Computed values

## the reaction MoBr4* → MoBr3* + Br* on Mo/N-terminated β-Mo2N(001)
rev-vdW-DF2 results
remark: this method missed its lab check; it probably has a faster way to split; a reactant or product has no intact minimum
E_TS − E_IS, with the adsorbed reactant as initial state: 0.46 eV
energy of the activated complex relative to the reactant in the gas phase: -5.62 eV

## H–I bond scission of HI* to H* + I* over Ru(0001)
r2SCAN+rVV10//rev-vdW-DF2 results
remark: the same calculation in rev-vdW-DF2 missed its lab check; the path may rise further; only an estimate, as no saddle converged; the top lies below the separated reactants or products
E_TS − E_IS, with the adsorbed reactant as initial state: -0.01 eV
energy of the activated complex relative to the reactant in the gas phase: -0.90 eV

## cleavage of Ir(CH2CCH2)(CO)3* into Ir(CO)3* and CH2CCH2* on IrSi(011) terminated by Si (axis convention b < a < c)
RPBE//rev-vdW-DF2 results
E_TS − E_IS, with the adsorbed reactant as initial state: 0.54 eV

## CHCC(a) → CH(a) + C2(a) at the Si-terminated CoSi2(111) surface
rev-vdW-DF2 results
remark: this method missed its lab check
E_TS − E_IS, with the adsorbed reactant as initial state: 1.37 eV

## the reaction cyclo[C(CHCH3)CCCHCH]* → cyclo[C(CHCH2)CCCHCH]* + H* on Si-terminated NiSi2(111)
RPBE//rev-vdW-DF2 results
E_TS − E_IS, with the adsorbed reactant as initial state: 0.99 eV

## splitting of surface-bound SiH3N(CH3)2 into surface-bound SiH2N(CH3)2 and one hydrogen adatom on the silicon/titanium-terminated (131) face of C54 TiSi2 (a-axis shortest, c-axis longest)
optB88-vdW//rev-vdW-DF2 results
remark: the same calculation in rev-vdW-DF2 missed its lab check
E_TS − E_IS, with the adsorbed reactant as initial state: 0.01 eV
energy of the activated complex relative to the reactant in the gas phase: -1.77 eV

## dissociation step *Al(CH3)ClI → *AlClI + *CH3 on the (111) facet of Al3Sc terminated by both Al and Sc
RPBE//rev-vdW-DF2 results
E_TS − E_IS, with the adsorbed reactant as initial state: 1.04 eV
energy of the activated complex relative to the reactant in the gas phase: -0.04 eV

## reaction Ru(Me-amd)2(CO)2* → Ru(Me-amd)(CO)2* + Me-amd* on Al-terminated RuAl(100), Me-amd: N,N'-dimethylacetamidinate
r2SCAN+rVV10//rev-vdW-DF2 results
remark: the same calculation in rev-vdW-DF2 missed its lab check; the saddle is mainly another motion than the bond's breaking
E_TS − E_IS, with the adsorbed reactant as initial state: 1.00 eV
energy of the activated complex relative to the reactant in the gas phase: -1.24 eV

## SiH3F(a) → SiH2F(a) + H(a) on the Si-terminated (112) face of the tetragonal polymorph of MoSi2
rev-vdW-DF2 results
remark: this method missed its lab check
E_TS − E_IS, with the adsorbed reactant as initial state: 0.30 eV
energy of the activated complex relative to the reactant in the gas phase: 0.02 eV

## *WOF → *WF + *O over W(110)
r2SCAN+rVV10//rev-vdW-DF2 results
remark: the same calculation in rev-vdW-DF2 missed its lab check
E_TS − E_IS, with the adsorbed reactant as initial state: 0.78 eV

## C2H6* → 2 CH3* on Si/Ti-terminated Ti5Si3(0001)
r2SCAN+rVV10//rev-vdW-DF2 results
remark: the same calculation in rev-vdW-DF2 missed its lab check; run without spin, with rev-vdW-DF2's change with spin added; the program warned about an electronic state
E_TS − E_IS, with the adsorbed reactant as initial state: 1.82 eV
energy of the activated complex relative to the reactant in the gas phase: 1.40 eV

## CH2NH* dissociation to CH2N* + H* on the NiAl(110) surface exposing both Al and Ni
RPBE//rev-vdW-DF2 results
E_TS − E_IS, with the adsorbed reactant as initial state: 1.07 eV
energy of the activated complex relative to the reactant in the gas phase: 0.71 eV

## the reaction CH3I* → CH3* + I* on Si-terminated tetragonal WSi2(112)
RPBE//rev-vdW-DF2 results
E_TS − E_IS, with the adsorbed reactant as initial state: 0.50 eV
energy of the activated complex relative to the reactant in the gas phase: 0.49 eV

## surface reaction SiH2CH3* → SiHCH3* + H* on the Ni-terminated δ-Ni2Si(100) surface (axes b < a < c)
RPBE//rev-vdW-DF2 results
remark: the top lies below the separated reactants or products
E_TS − E_IS, with the adsorbed reactant as initial state: 0.33 eV

## elementary step CCC* → C2* + C* on the Al-terminated (110) surface of γ-phase TiAl
optB88-vdW//rev-vdW-DF2 results
remark: the same calculation in rev-vdW-DF2 missed its lab check; the surface itself rearranges; a much lower path may exist
E_TS − E_IS, with the adsorbed reactant as initial state: 1.48 eV

## reaction Ir(acac)* → Ir* + acac* on Al/Ir-terminated IrAl(110), acac: acetylacetonate
r2SCAN+rVV10//rev-vdW-DF2 results
remark: the same calculation in rev-vdW-DF2 missed its lab check; the saddle is mainly another motion than the bond's breaking
E_TS − E_IS, with the adsorbed reactant as initial state: 1.30 eV

## cleavage of Pt(CH3)2(CO)* into Pt(CH3)2* and CO* on PtSi(011) terminated by Si (axis convention b < a < c)
optB88-vdW//rev-vdW-DF2 results
remark: the same calculation in rev-vdW-DF2 missed its lab check
E_TS − E_IS, with the adsorbed reactant as initial state: 0.33 eV

## *MoH(CO)3 → *Mo(CO)3 + *H over Mo(110)
rev-vdW-DF2 results
remark: this method missed its lab check
E_TS − E_IS, with the adsorbed reactant as initial state: 0.29 eV

## the reaction CH3F* → CH3* + F* on Rh(111)
RPBE//rev-vdW-DF2 results
remark: only an estimate, as no saddle converged; the reactant is unbound in this method, so this means little
E_TS − E_IS, with the adsorbed reactant as initial state: 1.35 eV

## the reaction CH3C(CH)NC* → CH3CCH* + CN* on Co/Si-terminated CoSi(100)
optB88-vdW//rev-vdW-DF2 results
remark: the same calculation in rev-vdW-DF2 missed its lab check
E_TS − E_IS, with the adsorbed reactant as initial state: 1.09 eV

## surface reaction AlH(CH3)2(a) → AlH(CH3)(a) + CH3(a) on Al-terminated θ-CuAl2(001) prefunctionalized with 2.2 acac groups/nm², 1.83 nm² cell, acac: acetylacetonate
RPBE//rev-vdW-DF2 results
remark: the surface itself rearranges; the layer rearranges into a lower form than its reference; the layer has a lower arrangement that the search missed; counts from the reactant's rearranged layer; the top lies below the separated reactants or products
E_TS − E_IS, with the adsorbed reactant as initial state: 0.02 eV

## C2H6* ⟶ C2H5* + H* at the Si-terminated (011) facet of RhSi (MnP structure type, lattice constants b < a < c)
RPBE//rev-vdW-DF2 results
remark: the reactant is unbound in this method, so this means little
E_TS − E_IS, with the adsorbed reactant as initial state: 1.34 eV

## the reaction HCHO* → HCO* + H* on Ni/Si-terminated NiSi(111)
rev-vdW-DF2 results
remark: this method missed its lab check
E_TS − E_IS, with the adsorbed reactant as initial state: 0.91 eV
energy of the activated complex relative to the reactant in the gas phase: -1.33 eV

## ligand detachment step [Al(N(CH3)2)(Me-amd)]_ad → [Al(N(CH3)2)]_ad + [Me-amd]_ad on the Al/Rh-terminated RhAl(110) slab, Me-amd: N,N'-dimethylacetamidinate
rev-vdW-DF2 results
remark: this method missed its lab check
E_TS − E_IS, with the adsorbed reactant as initial state: 1.12 eV

## the reaction CH2CH2CH2C* → CHCH2CH2C* + H* on Ir(111)
RPBE//rev-vdW-DF2 results
E_TS − E_IS, with the adsorbed reactant as initial state: 0.62 eV

## *CH3N(C)CH2 → *CH3N(C)CH + *H over Co(0001)
r2SCAN+rVV10//rev-vdW-DF2 results
remark: the same calculation in rev-vdW-DF2 missed its lab check
E_TS − E_IS, with the adsorbed reactant as initial state: 0.49 eV

## *CH3CH(CH3)OH → *CH3CH(CH2)OH + *H over Cu(111)
optB88-vdW//rev-vdW-DF2 results
remark: the same calculation in rev-vdW-DF2 missed its lab check
E_TS − E_IS, with the adsorbed reactant as initial state: 1.57 eV
energy of the activated complex relative to the reactant in the gas phase: 0.95 eV

## bond scission in Ta(CH3O)(NH)* to give Ta(CH3O)* and NH* on the N-terminated ε-TaN(10-11) slab
r2SCAN+rVV10//rev-vdW-DF2 results
remark: the same calculation in rev-vdW-DF2 missed its lab check; the saddle has no imaginary mode on a rigid slab
E_TS − E_IS, with the adsorbed reactant as initial state: 0.84 eV

## splitting of chemisorbed CH3O into adsorbed HCHO and a hydrogen adatom on Al-terminated Al3Ta(110)
RPBE//rev-vdW-DF2 results
E_TS − E_IS, with the adsorbed reactant as initial state: 2.13 eV

## splitting of chemisorbed CH3CH2CH2C into adsorbed CH3CH2CHC and a hydrogen adatom on Si-terminated Mo3Si(110)
r2SCAN+rVV10//rev-vdW-DF2 results
remark: the same calculation in rev-vdW-DF2 missed its lab check
E_TS − E_IS, with the adsorbed reactant as initial state: 0.46 eV

## splitting of chemisorbed CHOH into adsorbed HCO and a hydrogen adatom on Si-terminated NbSi2(10-12)
RPBE//rev-vdW-DF2 results
remark: the surface itself rearranges
E_TS − E_IS, with the adsorbed reactant as initial state: 0.51 eV